## Ni2AuIn (P4/mmm)
AM05 results
average DOS within approximately ±0.2 eV of the Fermi level: 0.338 states/eV per atom

## CaY₃Pt₄Mg₂ (C2)
r²SCAN results
average DOS within approximately ±0.2 eV of the Fermi level: 0.563 states/eV per atom

## Ti₃C₂N (P3̄m1)
OFR2 results
average DOS within approximately ±0.2 eV of the Fermi level: 0.233 states/eV per atom

## MgYAl₄ (Immm)
r²SCAN+rVV10 results
average DOS within approximately ±0.2 eV of the Fermi level: 0.340 states/eV per atom

## LiAg2Al (Fm-3m), on the lattice of YAg2Al
r²SCAN results
average DOS within approximately ±0.2 eV of the Fermi level: 0.310 states/eV per atom
mean Fermi speed: 11.51 10⁵ m/s
polarization-averaged intraband plasma energy: 7.545 eV
product of resistivity and electron mean free path, averaged over directions: 10.28 10⁻¹⁶ Ω m²

## Mn (R3̄m), -1% biaxial strain in the (0001) plane
MS-B86bl results
average DOS within approximately ±0.2 eV of the Fermi level: 1.284 states/eV per atom
mean Fermi speed: 3.017 10⁵ m/s
strain energy: 5.012 meV atom⁻¹
mean in-plane stress σ∥ (positive = tensile): -6.046 GPa

## NbF₄ (I4/mmm)
optB86b-vdW results
average DOS within approximately ±0.2 eV of the Fermi level: 0.675 states/eV per atom

## Pd6InSb (P-6m2)
OFR2 results
average DOS within approximately ±0.2 eV of the Fermi level: 0.392 states/eV per atom